{"formula": "tetragonal KRb3Pt2H4", "sg": "P-4m2, No. 115", "case": "ε_[100] = -1.6%, uniaxial", "xc": "r2SCAN+D3(BJ)", "orientationally averaged electronic relative permittivity ε_r,∞": 3.228, "zero-frequency electronic refractive index (directional average)": 1.797}
{"formula": "In2TeS", "sg": "Pmn21", "xc": "DFT (PBEsol)", "remark": "doubtful: it relaxed to a cell whose proportions differ from the given one's by over 8%; without LO-TO splitting", "top zone-centre optical mode [cm⁻¹]": 282}
{"formula": "D019 WCo3", "case": "(10-10) plane strained biaxially by +3%, remaining dimensions unchanged", "xc": "DFT (PBEsol)", "remark": "without LO-TO splitting", "top zone-centre optical mode [cm⁻¹]": 278}
{"formula": "Sn2PbSi", "sg": "I-42d", "xc": "MACE-MPA-0 (machine-learned potential)", "atomic volume [Å^3/atom]": 32.7}
{"formula": "tetragonal Y2ZrN3", "sg": "I4/mmm, No. 139", "xc": "r2SCAN meta-GGA", "a-axis length [Å]": 3.386, "unit-cell edge length c [Å]": 14.30, "density ρ [g/cc]": 6.299, "nearest-neighbor distance averaged over all atoms [Å]": 2.316}
{"formula": "tetragonal SrCl2", "sg": "P42/mnm, No. 136", "case": "in the CaCl2 lattice", "xc": "B3PW91", "computed energy band gap [eV]": 7.52, "lab value": "unstrained SrCl2 (Fm-3m): band gap 7.5 eV"}
{"formula": "TiAuAl", "sg": "P-6m2", "xc": "rev-vdW-DF2", "formation energy [eV atom⁻¹]": -0.50}
{"formula": "monoclinic AlGa3GeO8", "sg": "Cm, No. 8", "xc": "r2SCAN meta-GGA", "mean Ga–neighbor distance (4 nearest neighbors) [Å]": 1.874, "mean Al–neighbor distance (4 nearest neighbors) [Å]": 1.903}
{"formula": "cubic Rb2LiYI6", "sg": "Fm-3m, No. 225", "xc": "N12", "formation energy [eV atom⁻¹]": -1.32}
{"formula": "B5PAs3Sb", "sg": "R3m", "xc": "r2SCAN0", "computed E_g (direct) [eV]": 3.202}
{"formula": "D03 Fe3Al", "case": "(001) in-plane biaxial strain of +1%", "xc": "MEAM (force field)", "lowest Γ-point phonon frequency excluding acoustic modes (imaginary reported as negative) [cm⁻¹]": 224.4}
{"formula": "hexagonal YHBrI", "sg": "P63mc, No. 186", "case": "+2% [0001] uniaxial strain, lateral dimensions fixed", "xc": "r2SCAN+D3(BJ)", "lowest Γ-point phonon frequency excluding acoustic modes (imaginary reported as negative) [cm⁻¹]": 13.44}
{"formula": "tetragonal Ba2YO4", "sg": "I4/mmm, No. 139", "xc": "SevenNet-0 (machine-learned potential)", "formation energy [eV atom⁻¹]": -2.72}
{"formula": "BC8 Si", "case": "(110) in-plane biaxial strain of +1.5%", "xc": "r2SCAN meta-GGA", "remark": "doubtful: differences from other cells or methods may come from unequal k-meshes, smearings or other settings; without LO-TO splitting", "top zone-centre optical mode [cm⁻¹]": 447, "lab value": "unstrained Si (Fd-3m): highest zone-centre phonon 520 cm⁻¹ (Raman scattering)"}
{"formula": "CsKRbBiF6", "sg": "R3", "xc": "r2SCAN meta-GGA", "remark": "doubtful: the cell and its end members may not have kept one structure", "ΔH_mix relative to CsRb2BiF6 (R3) and CsK2BiF6 (R3) [meV/atom]": -8.779}
{"formula": "monoclinic Li2ZnSc2Se4S", "sg": "Cm, No. 8", "xc": "r2SCAN meta-GGA", "max. Γ phonon freq. (computed cell) [cm⁻¹]": 386.4}
{"formula": "tetragonal Li2BaTiO4", "sg": "I-42m, No. 121", "case": "ε_[001] = +0.75%, uniaxial", "xc": "PET-OMAD-S (machine-learned potential)", "atomic volume [Å^3/atom]": 13.1}
{"formula": "Mg2NF", "sg": "R-3m", "xc": "AFQMC", "E_coh per atom [eV atom⁻¹]": 4.145}
{"formula": "tetragonal Ni5GeSi", "sg": "P4/mmm, No. 123", "xc": "HSE06 hybrid DFT", "atomic volume [Å^3/atom]": 11.4}
{"formula": "trigonal PbRuTeO6", "sg": "P312, No. 149", "case": "(0001) in-plane biaxial strain of +1%", "xc": "r2SCAN meta-GGA", "atomic volume [Å^3/atom]": 14.4}
{"formula": "Cs2SrPb2Se2S2", "sg": "C2/m", "xc": "r2SCAN meta-GGA", "remark": "doubtful: two programs disagree under PBEsol", "a-axis length [Å]": 18.85}
{"formula": "trigonal HfTiSn2C4", "sg": "P3m1, No. 156", "xc": "HSE12s", "atomic volume [Å^3/atom]": 15.1}
{"formula": "rhombohedral ordered Ta0.6Nb0.4", "sg": "R-3m, No. 166", "xc": "HISS", "bulk modulus B [GPa]": 198}
{"formula": "trigonal Sc2InN3", "sg": "P-3m1, No. 164", "case": "(0001) in-plane biaxial strain of -3.6%", "xc": "TM", "computed energy band gap [eV]": 0.76}
{"formula": "tetragonal Pb4GeTe5", "sg": "I4/mmm, No. 139", "xc": "r2SCAN meta-GGA", "formation energy [eV atom⁻¹]": -0.38}
{"formula": "tetragonal MoRh2Al3", "sg": "P4/mmm, No. 123", "xc": "DFT (PBEsol)", "atomic volume [Å^3/atom]": 13.7}
{"formula": "Cu2In3", "sg": "P-3m1", "case": "on the lattice of Pd2In3", "xc": "HSE06 hybrid DFT", "mean density of states in a window of roughly ±0.2 eV centred on E_F [states/eV per atom]": 0.332}
{"formula": "rhombohedral CaZn2SeO6", "sg": "R3, No. 146", "xc": "DFT (PBEsol)", "C33 [GPa]": 200.0, "C44 [GPa]": 55.87, "ν (Hill average)": 0.327, "longitudinal wave speed c_L in a polycrystal [km s⁻¹]": 6.518, "transverse sound velocity v_t of the polycrystalline aggregate [km s⁻¹]": 3.304, "Debye temperature from elastic constants [K]": 496.0}
{"formula": "post-perovskite MgGeO3", "sg": "Cmcm", "case": "-1% biaxial strain in the (010) plane", "xc": "rigid-ion Morse (force field)", "total energy per atom referenced to zero strain [meV/atom]": 3.027, "average in-plane stress (tensile positive) [GPa]": -5.253}
{"formula": "BaCuGe2", "sg": "R-3m", "case": "on the lattice of BaPdGe2", "xc": "DFT (PBEsol)", "phonon-induced electrical resistivity parallel to the basal plane at room temperature [μΩ cm]": 54.74, "ρ_c (phonon-limited, 300 K) [μΩ cm]": 99.78, "e-ph coupling constant": 1.192, "electron mean free path at room temperature [nm]": 3.037}
{"formula": "trigonal NaCsTa2S4", "sg": "P-3m1, No. 164", "xc": "HSE06 hybrid DFT", "computed energy band gap [eV]": 0.00}
{"formula": "rhombohedral TlAsF6", "sg": "R-3, No. 148", "xc": "HSE06 hybrid DFT", "computed energy band gap [eV]": 6.20}